Simulation summary

crystal & space group & system & method & remark & result \\
\hline
HgCu$_2$SiO$_4$ & Pmn2$_1$ & - & BEEF-vdW & - & calculated band gap 0.00 eV \\
Zr$_2$HfS$_2$Se$_4$ & P3m1 & - & DFT-LDA & doubtful: it includes the strain energy of another functional's geometry & enthalpy of formation -1.45 eV/atom \\
MnBa$_2$S$_3$ & Pnma & at the lattice parameters of Ba$_2$ZnS$_3$ & HSE06 hybrid DFT & - & magnetization M 0.83 μB per atom \\
Hg$_4$STe$_3$ & P3m1 & - & DFT (PBEsol) & - & cell volume per atom 32.4 Å³ per atom \\